{"compound": "aqueous conversion of [NbOF(OH)4]²⁻ (octahedral, singlet) to [NbO2F(OH)2]²⁻ (trigonal bipyramidal, singlet)", "system": "mass-balanced with liquid-phase water", "method": "ωB97M-V/SMD//B3LYP-D4 with no outer waters", "remark": "not checked against measurements", "change in standard Gibbs free energy at 25 °C [kJ/mol]": 5.2}